Crystal & Case & Method & Uniaxial stress (tension positive) [N/m] \\
\hline
SnMgO$_2$ & sheet, uniaxially strained by +3% along a shortest lattice vector & optB88-vdW & 0.907 \\